the reaction CH2C(C)CH* → CH2CC* + CH* on Ru(0001) was studied in optB88-vdW//rev-vdW-DF2 (remark: not checked against measurements), where its energy change of the surface reaction, each species adsorbed on its own equals -0.48 eV.

the dissociation of adsorbed H2 into 2 H adatoms on Ir(111) with CH2CHCH2 preadsorbed at 2.9 nm⁻² (surface cell area 1.03 nm²) was studied in optB88-vdW//rev-vdW-DF2 (remark: not checked against measurements), where its energy change of the surface reaction, each species adsorbed on its own equals -0.84 eV.

Within optB88-vdW//r2SCAN+rVV10, the reaction SiMe3(OMe) → SiMe3* + OMe* (SiMe3(OMe) = methoxytrimethylsilane) on Cu (111), bare (0.88 nm² supercell) (remark: not checked against measurements) is found to have a reaction energy to the adsorbed products, relative to the separated reactants of 0.16 eV.

Within optB88-vdW//r2SCAN+rVV10, the reaction O-H* + B2H6 → O-B2H5* + H2 on dehydrated surface of amorphous SiO2 bearing strained, exposed Si centers and 1.4 free OH groups per square nanometer (1.45 nm² supercell) (remark: not checked against measurements; one patch of a glass that a learned potential made; other bonds change too; the gaseous product is hardly bound there; the slab has a lower form) is found to have a reaction energy to the adsorbed products, relative to the separated reactants of -0.09 eV.

Within r2SCAN+rVV10//rev-vdW-DF2, adsorbed H2 + adsorbed Cl → adsorbed HCl + adsorbed H over Mo(321) (remark: not checked against measurements) is found to have an energy change of the surface reaction, each species adsorbed on its own of 1.78 eV.

The reaction Mo(MeCp)(CO)2(NO) → MoC8H7NO3* (in which the surface's Si-Si bond parts; Mo(MeCp)(CO)2(NO) = dicarbonyl(methylcyclopentadienyl)(nitrosyl)molybdenum) on Si(100)-(2×1), with one H on each dimer atom (1.18 nm² cell) was studied in HSE06-D3(BJ)//r2SCAN+rVV10 (remark: not checked against measurements; other bonds change too), where its reaction energy to the adsorbed products, relative to the separated reactants equals -1.10 eV.

Within rev-vdW-DF2, SiHOC(CH3)(CHC(CH3)(O))(ads) → SiOC(CH3)(CHC(CH3)(O))(ads) + H(ads) on CoSi(100) (Co/Si-terminated) (remark: not checked against measurements) is found to have an energy change of the surface reaction, each species adsorbed on its own of 0.27 eV.

Within r2SCAN+rVV10, the reaction [C5H7O2]* + Ru(PhEt)(Et-chd) → [C5H7O2]Ru(PhEt)* + Et-chd (Ru(PhEt)(Et-chd) = (1-ethyl-1,4-cyclohexadiene)(ethylbenzene)ruthenium) at a full inhibitor layer of acetylacetone (enol) (bound by Hacac → C5H7O2* + ½ H2; 3.4 per nm²), less one molecule per cell, on bare TiN(100) (1.78 nm² cell) (remark: not checked against measurements; a spectator ligand has slipped on or left its metal) is found to have a net reaction energy with reactants and products at infinite separation of 1.64 eV.

The reaction acetone → C3H5O* + H* (by C-H scission) on W (110), bare (1.13 nm² supercell) was studied in RPBE//r2SCAN+rVV10 (remark: not checked against measurements), where its reaction energy from the separated reactants to the adsorbed products, with the surface annealed equals -1.14 eV.

Within optB88-vdW//rev-vdW-DF2, dissociation of adsorbed SiH2F2 into SiH2F* and F* on Si-terminated t-WSi2(112) (tetragonal) (remark: not checked against measurements) is found to have an energy change of the surface reaction, each species adsorbed on its own of -0.95 eV.

Ta(NH3)Cl5* → TaCl5* + NH3* on the N-terminated ε-TaN(10-11) surface was studied in r2SCAN+rVV10//rev-vdW-DF2 (remark: this method puts whole depositions too far uphill), where its energy change of the surface reaction, each species adsorbed on its own equals -0.96 eV.

Within optB88-vdW//rev-vdW-DF2, CH3N_ads → CH2N_ads + H_ads on aluminum-terminated Al3Ti(110) (remark: not checked against measurements) is found to have an energy change of the surface reaction, each species adsorbed on its own of 0.59 eV.